α-cristobalite SiO2(101) with a single-silanol surface concentration of 4.9 × 10¹⁴ cm⁻², reaction O-H* + SnI4 → O-SnI3* + HI (first ligand exchange), 1.63 nm² supercell | transition-state theory on HSE06-D3(BJ)//r²SCAN+rVV10 with a ωB97M-V cluster correction (remark: r2SCAN+rVV10 missed its lab check on barriers) | log10 of the rate constant of crossing the barrier in s⁻¹ (from the adsorbed state, 300 °C) 0.2 | log10 of the rate constant of crossing the barrier in s⁻¹ (from the adsorbed state, 400 °C) 1.8
Si(100)-(2×1), with one I on each dimer atom, etch step (*Si)2(*SiI)SiI + Br(g) → (*Si)2SiIBr + *SiI• (Br• breaking the Si-Si dimer bond), 1.18 nm² cell | transition-state theory on r²SCAN+rVV10 (remark: this method missed its lab check on barriers; includes the strain of a crowded layer; semilocal DFT tends to lower or remove radicals' barriers) | log10 of the rate constant of crossing the barrier in s⁻¹ (from the adsorbed state, 25 °C) -6.4 | log10 of the rate constant of crossing the barrier in s⁻¹ (from the adsorbed state, 250 °C) 1.4 | log10 of the rate constant of crossing the barrier in s⁻¹ (from the adsorbed state, 600 °C) 5.6
β-Si3N4(0001) terminated with 6.0 NH2 and 6.0 NH groups per nm², reaction N-W(NtBu)2(NMe2)* + NH3 + NH3 → N-W(NtBu)2(NH2)* + HNMe2 + NH3 (co-reactant's ligand exchange; following N-H* + W(NtBu)2(NMe2)2 → N-W(NtBu)2(NMe2)* + HNMe2; the grafted W is bonded to one NH of the surface), 1.50 nm² supercell | transition-state theory on HSE06-D3(BJ)//r²SCAN+rVV10 (remark: r2SCAN+rVV10 missed its lab check on barriers; a higher saddle may lie on the way) | log10 of the rate constant of crossing the barrier in s⁻¹ (from the adsorbed state, 100 °C) -15.7 | log10 of the rate constant of crossing the barrier in s⁻¹ (from the adsorbed state, 200 °C) -10.3 | log10 of the rate constant of crossing the barrier in s⁻¹ (from the adsorbed state, 300 °C) -6.9 | log10 of the rate constant of crossing the barrier in s⁻¹ (from the adsorbed state, 400 °C) -4.4
clean germanium (001) surface with a 2×1 reconstruction, reaction PH2C(CH3)3(g) → PHC(CH3)3* + H* (dissociative adsorption) at neighbouring atoms of two dimers in one row (bare Ge and bare Ge), 2.56 nm² surface cell | transition-state theory on rev-vdW-DF2//r²SCAN+rVV10 (remark: r2SCAN+rVV10 missed its lab check on barriers) | log10 of the rate constant of crossing the barrier in s⁻¹ (from the adsorbed state, 300 °C) 6.5 | log10 of the rate constant of crossing the barrier in s⁻¹ (from the adsorbed state, 400 °C) 7.4 | log10 of the rate constant of crossing the barrier in s⁻¹ (from the adsorbed state, 500 °C) 8.2
hydroxylated α-Al2O3(0001), with 15.3 bridging OH per nm², reaction O-H* + TaF5 → O-TaF4* + HF (first ligand exchange), 1.37 nm² cell | transition-state theory on HSE06-D3(BJ)//r²SCAN+rVV10 (remark: r2SCAN+rVV10 missed its lab check on barriers) | log10 of the rate constant of crossing the barrier in s⁻¹ (from the adsorbed state, 100 °C) 2.3 | log10 of the rate constant of crossing the barrier in s⁻¹ (from the adsorbed state, 200 °C) 4.1 | log10 of the rate constant of crossing the barrier in s⁻¹ (from the adsorbed state, 300 °C) 5.3 | log10 of the rate constant of crossing the barrier in s⁻¹ (from the adsorbed state, 400 °C) 6.2
clean TiO2 anatase (101), reaction ZnEt* → Zn* + Et* (further dissociation; following ZnEt2 → ZnEt* + Et*; the grafted Zn is bonded to two O of the surface), 1.16 nm² surface cell | transition-state theory on rev-vdW-DF2//r²SCAN+rVV10 (remark: not checked against measurements; a lower path may exist) | log10 of the rate constant of crossing the barrier in s⁻¹ (100 °C) -7.7 | log10 of the rate constant of crossing the barrier in s⁻¹ (200 °C) -3.5 | log10 of the rate constant of crossing the barrier in s⁻¹ (300 °C) -0.7 | log10 of the rate constant of crossing the barrier in s⁻¹ (400 °C) 1.2
bare Pt(111), reaction N2H4 → NH2* + NH2* (dissociative adsorption), 1.07 nm² cell | transition-state theory on r²SCAN+rVV10 (remark: this method missed its lab check on barriers; a structure isn't fully relaxed; its electronic state is in doubt) | log10 of the rate constant of crossing the barrier in s⁻¹ (from the adsorbed state, 100 °C) 4.4 | log10 of the rate constant of crossing the barrier in s⁻¹ (from the adsorbed state, 200 °C) 6.1 | log10 of the rate constant of crossing the barrier in s⁻¹ (from the adsorbed state, 300 °C) 7.2 | log10 of the rate constant of crossing the barrier in s⁻¹ (from the adsorbed state, 400 °C) 8.1
Ge(111) surface with its remaining dangling bonds terminated by H, reaction CH3* + H* → CH4(g) (recombinative desorption) at two neighbouring top atoms (Ge-CH3 and Sn-H), 1.25 nm² surface cell | transition-state theory on HSE06-D3(BJ)//r²SCAN+rVV10 (remark: r2SCAN+rVV10 missed its lab check on barriers) | log10 of the rate constant of crossing the barrier in s⁻¹ (300 °C) -7.5 | log10 of the rate constant of crossing the barrier in s⁻¹ (400 °C) -4.4 | log10 of the rate constant of crossing the barrier in s⁻¹ (500 °C) -2.1